Computed values

AgLi2Sb [F-43m] was studied in r2SCAN meta-GGA, where its density ρ equals 5.59 g/cm³, its energy above the lowest-energy combination of other phases equals -6 meV per atom and its cohesion energy equals 2.65 eV/atom.

WCu3O6 [Pa-3] (temperature: 300) was studied in Boltzmann equation in PET-OMat, on a structure that the potential relaxed and DFT didn't (remark: without scattering by spins), where its direction-averaged lattice thermal conductivity at room temperature from the phonon BTE with a machine-learning interatomic potential equals 1.79 W/(m·K), its highest principal lattice thermal conductivity at room temperature from the Peierls–Boltzmann equation with a machine-learned force field equals 1.79 W/(m·K), its κ_L along the lowest-κ direction at room temperature (MLIP, BTE) equals 1.79 W/(m·K), its ratio of κ_L along the most conductive direction to that along the least conductive at room temperature (Boltzmann transport, ML interatomic potential) equals 1.00, its directionally averaged lattice thermal conductivity κ_L of the isotopically pure crystal at room temperature from the phonon BTE with an ML potential equals 1.79 W/(m·K) and its κ_L along a at room temperature (MLIP, BTE) equals 1.79 W/(m·K).

MoInTe3 [Pm] was studied in r2SCAN+rVV10, where its density ρ equals 6.12 g/cm³, its energy above the lowest-energy combination of other phases equals 82 meV per atom and its cohesion energy equals 3.51 eV/atom.

Within r2SCAN+rVV10, the (0001) surface of InGeTe [R-3m] is found to have a surface energy σ of 0.1 J m-2.

Within the Boltzmann equation for a metal (on r2SCAN's electron-phonon coupling, with PBEsol's spin-orbit correction), BeHf2B3 [Pmm2] is found to have an electronic mean free path ℓ at room temperature from r²SCAN, with any spin–orbit coupling correction included of 13.5 nm, a phonon contribution to the electrical resistivity at room temperature of 9.97 μΩ cm, a r2SCAN resistivity of a square wire of width 8 nm at room temperature, including any spin-orbit correction of 20.8 μΩ cm, an electron transport relaxation time τ_tr at room temperature (Drude model, r2SCAN, incl. any SOC correction) of 17.2 fs, a resistivity anisotropy ρ_max/ρ_min (r2SCAN, with any spin-orbit correction) of 1.25 and a ρ_ph(300 K) along the best-conducting direction (r2SCAN, SOC-corrected where applicable) of 8.84 μΩ cm.

Within r2SCAN+rVV10, Sn3PtIr3CaSb9 [R3] is found to have a cell volume per atom of 24 Å³/atom.

Within a search for other structures (r2SCAN+U, from learned potentials' guesses), Rh2WO6 [P42/mnm] is found to have a ΔE from this crystal to the lowest-energy alternative found by structure search of 24 meV per atom.

Within r2SCAN meta-GGA, the (101) surface of TaSi2 [I4/mmm] is found to have an E_vac − E_F of 4.9 eV. In experiments on TaSi2 (P6222), the work function is 4.71 eV (298 K).

LiCaCuSiS4 [P21/c] was studied in r2SCAN meta-GGA (remark: without LO-TO splitting), where its maximum zone-center phonon frequency (no LO-TO splitting) equals 574 1/cm.

FeMn2CsO6 [C2/m] (temperature: 300) was studied in Boltzmann equation in r2SCAN+U (remark: without scattering by spins), where its r2SCAN+U BTE lattice thermal conductivity κ_lat at room temperature, averaged over x, y and z equals 9.96 W/(m·K), its lowest directional κ_L at room temperature (r²SCAN+U) equals 1.70 W/(m·K) and its lattice thermal conductivity anisotropy κ_max/κ_min at room temperature (r2SCAN+U) equals 8.5.

rutile chromium dioxide was studied in r2SCAN meta-GGA, where its formation energy per atom equals -2.2 eV/atom. Measurements on CrO2 (P42/mnm) find a formation enthalpy of -598 kJ/mol (298 K).

Within Boltzmann equation in r2SCAN+U, MoAlY2O6 [P21/c] (temperature: 300) is found to have a mean fractional linewidth ⟨Γ/ω⟩ at room temperature from the r2SCAN+U phonon Boltzmann equation of 1.79 % and an off-diagonal share of the phonon thermal conductivity at room temperature in an r2SCAN+U BTE calculation of 7.15 %.